First-principles data

When a 2D sheet of CuB₂C₈N₈ [C2/m] (1-layer) is calculated with HSE06+D3, the CBM depth below vacuum is 6.1 eV.

When MgHfAs$_2$(11-20) [R-3m] (d$_{slab}$ = 7.6 Å) is calculated with HISS+SOC (remark: doubtful: this k-mesh is coarse for a metal), the CBM depth below vacuum is 3.9 eV.

We ran HSE06 on Sr$_6$S$_5$Se(010) [C2/m] (d$_{slab}$ = 6.4 Å) and found that its CBM depth below vacuum is 2.1 eV.

When the (311) surface of K2Pt [Fm-3m] (11.3 Å film) is calculated with r2SCAN, the CBM depth below vacuum is 2.0 eV.

We ran rev-vdW-DF2 on a two-dimensional crystal of PtSSe [P-3m1] (layer count 1) (remark: doubtful) and found that its CBM depth below vacuum is 4.3 eV.

We ran mTASK on Sc$_2$Zr$_2$O$_7$(110) [C2/m] (d$_{slab}$ = 15.8 Å) and found that its CBM depth below vacuum is 1.4 eV.

When SrZn$_2$F$_6$(010) [C2/m] (d$_{slab}$ = 8.0 Å) is calculated with LDA, the CBM depth below vacuum is 2.7 eV.

We ran MS-B86bl on Au substituting for Cu in a sheet of Cu2SnCl6 (1 in 8) and found that its CBM depth below vacuum is 4.8 eV.

When ZnCN$_2$(110) [I-42d] (d$_{slab}$ = 9.3 Å) is calculated with PBEsol, the CBM depth below vacuum is 3.0 eV.

We ran PBEsol on Ca$_2$NH(110) [Fd-3m] (d$_{slab}$ = 8.8 Å) and found that its CBM depth below vacuum is 1.4 eV.

When MoO$_2$(110) [Fm-3m] (d$_{slab}$ = 8.7 Å) is calculated with r2SCAN, the CBM depth below vacuum is 3.4 eV.

When BeSnSb$_2$(110) [I-42d] (d$_{slab}$ = 14.9 Å) is calculated with r2SCAN, the CBM depth below vacuum is 4.6 eV.

We ran LDA on the (11-20) surface of CuGaTe2 [P3m1] (6.4 Å film) and found that its CBM depth below vacuum is 4.5 eV.

When the (110) surface of Fr5HF4 [I4/m] (13.7 Å film) is calculated with r²SCAN+D4+SOC, the CBM depth below vacuum is 0.5 eV.

When the (100) surface of Ba2MgS2I2 [I4/mmm] (12.4 Å film) is calculated with vdW-DF3-opt1, the CBM depth below vacuum is 2.6 eV.

We ran rVV10 on a sheet of NiCl2 [P63mc] (2 layers) and found that its CBM depth below vacuum is 5.7 eV.

When Y$_2$ScN$_3$(11-20) [P-3m1] (d$_{slab}$ = 8.4 Å) is calculated with PBEsol, the CBM depth below vacuum is 2.7 eV.

We ran BEEF-vdW on Ba$_2$HfSe$_4$(100) [I4/mmm] (d$_{slab}$ = 12.8 Å) and found that its CBM depth below vacuum is 3.9 eV.

When the (110) surface of In2PBi [I-42d] (4.5 Å film) is calculated with r²SCAN+SOC, the CBM depth below vacuum is 3.6 eV.

When the (11-20) surface of CsNaHgF6 [P312] (11.8 Å film) is calculated with r2SCAN, the CBM depth below vacuum is 7.8 eV.

We ran LDA on NaAlI$_4$(100) [I-4] (d$_{slab}$ = 14.3 Å) and found that its CBM depth below vacuum is 3.0 eV.

When RuTlF$_6$(11-20) [R-3m] (d$_{slab}$ = 7.7 Å) is calculated with LDA, the CBM depth below vacuum is 7.0 eV.

We ran mBEEF on CuZrF$_6$(100) [C2/m] (d$_{slab}$ = 8.6 Å) and found that its CBM depth below vacuum is 7.9 eV.

When YAlN$_2$(010) [Pna2$_1$] (d$_{slab}$ = 3.5 Å) is calculated with LDA, the CBM depth below vacuum is 2.3 eV.